DFT (r2SCAN) run on TiAu (100) surface (P4/mmm, No. 123), top layer Ti, then Au finished: E_vac − EF = 3.5 eV
DD-RSH-CAM run on Li2B6O9F2 (Cc), Be on B's site, site 4a at 0.04 0.37 0.6 (remark: further charges may be stable) finished: trap level Et − Ev (-/0) = 3.77 eV, trap depth Ec − Et (-/0) = 7.52 eV
DFT (r2SCAN) run on Mn2TiV3(PO4)6 (R3) finished: formation energy per atom = -2.5 eV per atom
r²SCAN with HSE06 band edges run on Ba2InGaO5 (Imma, No. 74), K at the Ba position (remark: further charges may be stable) finished: emission FWHM at 300 K for electron capture in charge state 0 = 0.54 eV
r²SCAN with HSE06 band edges run on yttrium aluminium monoclinic (Y4Al2O9), native O interstitial finished: zero-phonon line (ZPL) for electron capture at q = 0 = 3.33 eV, relaxation energy for electron capture in charge state 0 = 3.68 eV
DFT (r2SCAN) run on K2CuP4O12 (Cc), (10-1) surface, ending in O over O (out of PO2), K, PO (out of KPO2), PO (out of PO2) and O and, on the other side, ending in O (out of PO2) over KO (out of KPO2), PO, PO (out of PO2) and O finished: mean surface excess energy per unit area = 0.43 J/m², average isotropic surface stress (positive = tensile) = 0.0 N/m
hybrid DFT (HSE06) run on PbSb2Te4 (R-3m, No. 166) finished: calculated electronic band gap of a single layer = 1.17 eV
DFT (r2SCAN) run on WC-type MoN (0001) surface (P-6m2, No. 187), top layer half a layer of N, then Mo finished: direction-averaged surface stress (tensile positive) = 1.6 N/m
DFT (r2SCAN) run on La2AgF8 (C2/m), (010) surface, ending in F over La finished: shift of the outer F atoms toward the vacuum, relative to the slab midplane = 0.08 Å
hybrid DFT (HSE06) run on Mg2ZnS3 (33-1) surface (Cc, No. 9), top layer Mg2ZnS3, then Mg2ZnS3, from the bulk band edges finished: CBM depth below vacuum = 3.0 eV
r²SCAN+rVV10 run on TlLuSe2 (01-12) surface (R-3m, No. 166), top layer Se, then TlLu, from the bulk band edges finished: CBM depth below vacuum = 4.0 eV
r²SCAN with HSE06 band edges run on lithium niobate-type ZnGeO3, Zn antisite on the Ge site, in the growth that favours it most (remark: further charges may be stable) finished: defect formation energy ΔHD,q (q = -1, EF = EV) = 4.62 eV, defect formation energy ΔHD,q (q = -2, EF = EV) = 5.97 eV